Computed values

BaLaBiI8 [C2] | MACE-MPA-0 (machine-learned potential) | mean atomic volume 40.9 A^3/atom
ordered Zn₀.₅Hg₀.₅Se₀.₇₅Te₀.₂₅ [Pm, #6] | MACE-MPA-0 (machine-learned potential) | heat of formation -0.38 eV per atom
ordered Ge₀.₅Si₀.₅O₂ [F4̄3m, #216] | PBE+U | mean atomic volume 19.2 A^3/atom
ordered Cd₀.₅Zn₀.₅WO₄ [P2, #3], +1% uniaxial deformation along [010] | PBEsol | electron band mass 1.75 m₀
ScInO3 [R3c], -4.5% biaxial strain in the (0001) plane, other dimensions held | PBE | computed minimum direct band gap 3.250 eV
black arsenic, external pressure of 2 GPa | PBE+D3(BJ) | min. optical phonon freq. at Γ (imag. as negative) -35.97 cm-1
SnGeC2 [Cm], +0.5% biaxial strain in the (001) plane | r2SCAN | cell length a 5.911 Å | unit-cell parameter b 10.23 Å | lattice parameter c 5.554 Å | crystal density 6.388 g/cm³ | average nearest-neighbour interatomic distance 2.034 Å | min. Ge–1NN distance 1.966 Å
HfNi2 [Fd-3m], on the lattice of HfW2 | MACE-MPA-0 (machine-learned potential) (remark: without LO-TO splitting) | maximum zone-center phonon frequency (no LO-TO splitting) 137 cm-1
Ga1 In2 O6 Y1 [R3, #146], constrained to the ScIn₂GaO₆ lattice | PBE | average nearest-neighbour interatomic distance 2.043 Å | mean distance between the yttrium site and the 6 closest atoms 2.245 Å
N5 Sc4 Y1 [C2/m, #12] | r2SCAN | min. optical phonon freq. at Γ (imag. as negative) 179.3 cm-1
TiAlCu2 [P4mm] | PBEsol | min. optical phonon freq. at Γ (imag. as negative) 179.4 cm-1
half-Heusler HfNiSi, +0.75% uniaxial deformation along [001] | PET-OMat-S (machine-learned potential) | E_strained − E_unstrained 0.680 meV per atom | uniaxial stress (tension positive) 1.829 GPa
I1 Mo1 P1 [P6̄m2, #187] | MACE-MPA-0 (machine-learned potential) (remark: doubtful: it includes the strain energy of another functional's geometry) | heat of formation 0.02 eV per atom
As2 Ni1 O6 [P3̄1m, #162], +2% (0001) biaxial strain | LDA+U | magnetic moment 0.22 Bohr magnetons per atom
ordered Cs₀.₅Li₀.₅PbCl₃ [P4/mmm, #123], external pressure of 3 GPa | PET-OMat-S (machine-learned potential) | mean atomic volume 32.7 A^3/atom
Al2 Nb1 Ru3 [P4/mmm, #123] | BLYP (remark: doubtful: it includes the strain energy of another functional's geometry) | heat of formation -0.57 eV per atom
C7 Si1 [P4̄3m, #215], +2.4% (001) biaxial strain | GFN1-xTB (tight binding) | min. optical phonon freq. at Γ (imag. as negative) 481.7 cm-1
Al3 Cu1 Ni1 Ru1 [Cmcm, #63] | PBEsol | min. optical phonon freq. at Γ (imag. as negative) -63.85 cm-1
AlGa3As4 [Cc] | PBE0@PBE | computed band gap 2.25 eV [measured: Ga0.75Al0.25As (alloy, F-43m): band gap 1.81 eV (film, 300 K, direct, reflectivity)]
Cu2CdSn [P-6m2], +1.2% biaxial strain in the (11-20) plane | PET-OMat-S (machine-learned potential) | mean atomic volume 19.0 A^3/atom
ordered Ga₀.₆₂₅Al₀.₃₇₅As [P3m1, #156], P3m1 ordering, 25% unlike pairs | PBE | cell length a 4.050 Å | lattice parameter c 26.65 Å | crystal density 4.513 g/cm³ | average nearest-neighbour interatomic distance 2.483 Å
ordered AlTe₀.₅Se₀.₂₅S₀.₂₅ [P3m1, #156] | PET-OMat-S+D3(BJ) (machine-learned potential) | heat of formation -0.48 eV per atom
WSSe [P-6m2], +1% biaxial strain in the (0001) plane | GFN1-xTB (tight binding) | mean atomic volume 18.2 A^3/atom
ordered Hg₀.₅Cd₀.₅Se [P3m1, #156] | PBEsol | mean atomic volume 28.7 A^3/atom
Al8 Cs1 Y1 [C2/m, #12] | PBEsol | D(E) averaged from about 0.2 eV below to about 0.2 eV above EF 0.256 states/eV per atom
C3 Ge1 Si2 [I4̄m2, #119] | PBEsol | crystal density 4.207 g/cm³ | average nearest-neighbour interatomic distance 1.905 Å | cell length a 3.132 Å | lattice parameter c 13.27 Å | mean distance between the germanium site and the 4 closest atoms 1.960 Å
O5 Rb2 Zr2 [P4/mmm, #123] | PBE | elastic stiffness c33 96.83 GPa | elastic stiffness c44 34.34 GPa | polycrystalline Poisson's ratio ν (Hill average) 0.290 | longitudinal sound velocity vl (polycrystalline) 5.452 km/s | transverse elastic wave velocity in the polycrystal 2.965 km/s | ΘD (elastic) 380.9 K
CdZnS2 [P3m1], +2.4% biaxial strain in the (10-10) plane, other dimensions held | PBE | computed minimum direct band gap 1.032 eV
Cd2 Rh1 [P4/mmm, #123], +1.6% (001) biaxial strain | PBEsol | mean atomic volume 20.8 A^3/atom
ordered In₀.₄Ga₀.₂Al₀.₄P [Cm, #8] | LDA | computed band gap 1.30 eV
B2 ErZn [Pm3̄m, #221], -2% uniaxial deformation along [110] | r²SCAN+D4 | mean atomic volume 21.4 A^3/atom
ordered PbSn₀.₅Ge₀.₅S₃ [Amm2, #38] | MACE-MPA-0 (machine-learned potential) (remark: doubtful: it relaxed to a cell whose proportions differ from the given one's by over 8%; without LO-TO splitting) | maximum zone-center phonon frequency (no LO-TO splitting) 360 cm-1